Simulation summary

PET-OMat-S (machine-learned potential) predicts that Mg4Se3S (P63mc) has an energy of mixing from MgSe and MgS in the P63mc structure of 3.316 meV/atom.
PET-OMat-S (machine-learned potential) predicts that ordered MgSe0.5S0.5 (No. 26) has an energy of mixing from MgSe and MgS in the P63mc structure of 4.658 meV/atom.